First-principles data

ordered Cd0.5Zn0.5O (P-4m2, tetragonal), +1.5% strain applied along the [100] axis by PBEsol -> total energy per atom referenced to zero strain 0.695 meV atom⁻¹, tension-positive uniaxial stress 1.111 GPa
rock-salt lanthanum antimonide, under biaxial strain of -1% in the (001) plane by PET-OMat-S (machine-learned potential) -> total energy per atom referenced to zero strain 2.945 meV atom⁻¹, mean in-plane stress (negative in compression) -1.392 GPa
Zr5CuSn3 (P63/mcm, hexagonal), +3% [0001] uniaxial strain, lateral dimensions fixed by PET-OMat-S (machine-learned potential) -> total energy per atom referenced to zero strain 9.850 meV atom⁻¹, tension-positive uniaxial stress 4.959 GPa
Co2ZrSi2 (I4/mmm, tetragonal), under biaxial strain of -3% in the (001) plane by r2SCAN (remark: doubtful: it includes the strain energy of another functional's geometry) -> total energy per atom referenced to zero strain 40.08 meV atom⁻¹
CaBe2Ge2-type SrPt2As2, under biaxial strain of -3% in the (001) plane by MACE-MPA-0 (machine-learned potential) -> total energy per atom referenced to zero strain 10.86 meV atom⁻¹, mean in-plane stress (negative in compression) -2.868 GPa
GeSiN2O (Cm, monoclinic), +2% (001) biaxial strain, out-of-plane dimension fixed by PBEsol (remark: doubtful) -> total energy per atom referenced to zero strain 9.302 meV atom⁻¹
YNbN2S (P-6m2, hexagonal), +0.5% strain applied along the [0001] axis by MACE-MPA-0 (machine-learned potential) -> total energy per atom referenced to zero strain 0.177 meV atom⁻¹, tension-positive uniaxial stress 0.739 GPa
51R-silicon carbide, under biaxial strain of +1% in the (0001) plane by MACE-MPA-0 (machine-learned potential) -> total energy per atom referenced to zero strain 3.740 meV atom⁻¹, mean in-plane stress (negative in compression) 5.591 GPa
Sc6AlInN8 (P2/m), +1% uniaxial strain along [010], other dimensions held by PBE -> total energy per atom referenced to zero strain 1.278 meV atom⁻¹, tension-positive uniaxial stress 3.855 GPa
ordered Hf0.25Zr0.5Ti0.25N (Pmm2, orthorhombic), under biaxial strain of +1% in the (001) plane by PET-MAD-S 1.6 (machine-learned potential) -> total energy per atom referenced to zero strain 3.943 meV atom⁻¹, mean in-plane stress (negative in compression) 5.512 GPa
B7N6P (I-4m2), +0.75% biaxial strain in the (001) plane by PET-OMAD-S (machine-learned potential) -> total energy per atom referenced to zero strain 1.437 meV atom⁻¹, mean in-plane stress (negative in compression) 4.664 GPa
Cu4In3AlO8 (P2/m), -0.5% uniaxial strain along [001] by PET-OMAD-S (machine-learned potential) -> total energy per atom referenced to zero strain 0.218 meV atom⁻¹, tension-positive uniaxial stress -1.121 GPa